DFT results

crystal & symmetry & functional & shear modulus μ [GPa] & Young's modulus (Y) [GPa] \\
\hline
Sm2BiO2 & I4/mmm & r²SCAN+rVV10 & 38 & 97 \\
Y3AlO & Pm-3m, #221 & r²SCAN+rVV10 & 56 & 140 \\
lithium chromium titanate & P4322, #95 & DFT (r2SCAN) & 75 & 192 \\
Zr5GeSb3 & P63/mcm, #193 & r²SCAN+rVV10 & 73 & 184 \\
Mg2Ru3O8 & C2/m, #12 & r²SCAN+U & 49 & 131 \\
calcium triflate & R-3, #148 & r²SCAN+rVV10 & 6 & 15 \\
TlSbSeS & P-1 & r²SCAN+rVV10 & 10 & 26 \\
InNbTeO5(TeO3) & Pca21, #29 & DFT (r2SCAN) & 41 & 105 \\
Sr5SeS4 & I4/mmm & DFT (r2SCAN) & 34 & 83 \\
SrMgSn & Pnma, #62 & DFT (r2SCAN) & 30 & 72 \\
BeAl2GeN4 & I-42m, #121 & DFT (r2SCAN) & 137 & 337 \\
Sc2SiSe & I41/amd, #141 & DFT (r2SCAN) & 54 & 132 \\